4H-SiC (P63mc), B on Si's site next to a vacancy of Si, on the hexagonal site of Si and the hexagonal site of Si, net spin 2 μB at charge -1 and 3 μB at charge -2, in a metastable form at charge -1 by DD-r²SCAN (remark: may be a broken-symmetry spin state; the spin is unsure; the pair isn't bound at some charges; such values missed their lab check) → relaxation energy (charge -1, from the geometry of charge -2) 0.24 eV, Huang Rhys factor (charge -1, from the geometry of charge -2) 3.7, effective phonon energy (charge -1, along the -1/-2 configuration coordinate) 52 meV, relaxation energy (charge -2, from the geometry of charge -1) 0.24 eV, Huang Rhys factor (charge -2, from the geometry of charge -1) 3.7, effective phonon energy (charge -2, along the -1/-2 configuration coordinate) 52 meV
m-HfO2, C at the O position (C_O), 3-fold Hf-coordinated O site, mean distance 2.08 Å, total magnetic moment 0 μB for q = +4 and 1 μB for q = +3, metastable configuration for q = +4 by HSE06 hybrid DFT (remark: it has rearranged away from the named sites; such values missed their lab check) → relaxation energy (charge +4, from the geometry of charge +3) 1.36 eV, Huang Rhys factor (charge +4, from the geometry of charge +3) 37, effective phonon energy (charge +4, along the +4/+3 configuration coordinate) 32 meV, relaxation energy (charge +3, from the geometry of charge +4) 1.35 eV, Huang Rhys factor (charge +3, from the geometry of charge +4) 37, effective phonon energy (charge +3, along the +4/+3 configuration coordinate) 32 meV
GaN, Mn at the Ga position (Mn_Ga), net spin moment: 2 μB for charge +2, 3 μB for charge +1 by HSE06 hybrid DFT (remark: such values missed their lab check) → relaxation energy (charge +2, from the geometry of charge +1) 0.64 eV, Huang Rhys factor (charge +2, from the geometry of charge +1) 11, effective phonon energy (charge +2, along the +2/+1 configuration coordinate) 52 meV, relaxation energy (charge +1, from the geometry of charge +2) 0.76 eV, Huang Rhys factor (charge +1, from the geometry of charge +2) 14, effective phonon energy (charge +1, along the +2/+1 configuration coordinate) 52 meV
β-Si3N4 (P63/m), Mg on Si's site, net spin 2 μB at charge 0 and 1 μB at charge -1 by r2SCAN meta-GGA (remark: depends on the cell's size; such values missed their lab check) → relaxation energy (charge 0, from the geometry of charge -1) 0.25 eV, Huang Rhys factor (charge 0, from the geometry of charge -1) 2.3, effective phonon energy (charge 0, along the 0/-1 configuration coordinate) 54 meV, relaxation energy (charge -1, from the geometry of charge 0) 0.27 eV, Huang Rhys factor (charge -1, from the geometry of charge 0) 2.5, effective phonon energy (charge -1, along the 0/-1 configuration coordinate) 67 meV
α-quartz SiO2 (P3221), Fe on Si's site, net spin 4 μB at charge 0 and 5 μB at charge -1, in a metastable form at charge -1 by HISS (remark: such values missed their lab check) → relaxation energy (charge 0, from the geometry of charge -1) 1.27 eV, Huang Rhys factor (charge 0, from the geometry of charge -1) 33, effective phonon energy (charge 0, along the 0/-1 configuration coordinate) 31 meV, relaxation energy (charge -1, from the geometry of charge 0) 1.52 eV, Huang Rhys factor (charge -1, from the geometry of charge 0) 38, effective phonon energy (charge -1, along the 0/-1 configuration coordinate) 33 meV
Si, Cl at an interstitial site (Cl_i), net spin moment: 0 μB for charge +1, 1 μB for charge 0 by r2SCAN meta-GGA (remark: depends on the cell's size; such values missed their lab check) → relaxation energy (charge +1, from the geometry of charge 0) 0.02 eV, Huang Rhys factor (charge +1, from the geometry of charge 0) 0.84, effective phonon energy (charge +1, along the +1/0 configuration coordinate) 28 meV, relaxation energy (charge 0, from the geometry of charge +1) 0.02 eV, Huang Rhys factor (charge 0, from the geometry of charge +1) 0.74, effective phonon energy (charge 0, along the +1/0 configuration coordinate) 24 meV
corundum (Al2O3), Hf at the Al position (Hf_Al), net spin moment: 0 μB for charge -1, 1 μB for charge -2 by r2SCAN meta-GGA (remark: one charge would lose its carrier to a band; from an extrapolated curve; such values missed their lab check) → relaxation energy (charge -2, from the geometry of charge -1) 1.17 eV, Huang Rhys factor (charge -2, from the geometry of charge -1) 25
InGaZnO4 (P2/m, #10), H-vacancy pair (H_i–V_O), cation-ordered model, O sublattice site surrounded by 1 Ga + 3 In at 2.15 Å on average, spin moment 0 μB at charge +3 and 1 μB at charge +2, higher-energy local minimum at charge +2 by HSE06 hybrid DFT (remark: one charge is never the lowest (negative U); the pair isn't bound at some charges; an unsure charge correction; from an extrapolated curve; such values missed their lab check) → relaxation energy (charge +2, from the geometry of charge +3) 0.69 eV, Huang Rhys factor (charge +2, from the geometry of charge +3) 28
beta-Ga2O3 (C2/m), Cu on Ga's site, on the Ga site with 6 O neighbours at a mean 2.00 Å, net spin 3 μB at charge +1 and 2 μB at charge 0 by DD-r²SCAN (remark: such values missed their lab check) → relaxation energy (charge +1, from the geometry of charge 0) 1.01 eV, Huang Rhys factor (charge +1, from the geometry of charge 0) 25, effective phonon energy (charge +1, along the +1/0 configuration coordinate) 33 meV, relaxation energy (charge 0, from the geometry of charge +1) 1.28 eV, Huang Rhys factor (charge 0, from the geometry of charge +1) 29, effective phonon energy (charge 0, along the +1/0 configuration coordinate) 39 meV